DFT results

## hydroxylated monoclinic HfO$_2$($\bar{1}$11) surface (2.3 terminal OH/nm², 2.3 bridging OH/nm²), surface Hf atom (bonded to 6 O, and to Br of the adsorbate; 1.9 Å below the adsorbate-free surface's top heavy atom) beside intact adsorbed Br2, surface coverage 0.76 nm⁻²
HSE06 ΔSCF on r2SCAN+rVV10 geometries results
remark: its lab check passed, but had no case like this; less sure for a transition metal in a compound
ΔBE(Hf 4f7/2) vs. the substrate peak: 0.19 eV